First-principles data

ReSnS2Se2 (P-3m1) / hybrid DFT (HSE06) / total magnetic moment per atom 0.50 μB per atom
Ta₂FeCu (P4/mmm), constrained to the Hf₂FeCu lattice / hybrid DFT (HSE06) / total magnetic moment per atom 0.55 μB per atom
BaLa2MnS5 (I4/mcm), spins ferromagnetic / DFT-PBEsol / total magnetic moment per atom 0.56 μB per atom
Nb5Fe4Au (P4/mmm) / DFT-PBEsol (remark: doubtful) / total magnetic moment per atom 0.36 μB per atom
ordered FeIn₀.₂Al₀.₈ (P4/mmm) / DFT (LDA) / total magnetic moment per atom 0.49 μB per atom
MnB4 (Immm) / DFT-PBEsol / total magnetic moment per atom 0.11 μB per atom
Pd₆Co (C2/m), constrained to the Pd₆Pt lattice / DFT (r2SCAN) / total magnetic moment per atom 0.61 μB per atom
Pb₂NiF₆ (P-3m1) / rMGGAC / total magnetic moment per atom 0.22 μB per atom